When HfTiGe2O8 (space group Cm) is calculated with HSE03, the computed band gap is 4.3 eV.

When CuPO4 (space group I-4) (on the lattice of CuAsO4) is calculated with r2SCANh, the computed band gap is 1.1 eV.

We ran PBEsol on Ga2SSe2 (space group Cc, No. 9) and found that its computed band gap is 1.5 eV.

As measured, ZnSnAs2 (I-42d) has a band gap of 0.7 eV. We ran vdW-DF-cx on zinc tin diarsenide (space group R3m, No. 160) and found that its computed band gap is 0.0 eV.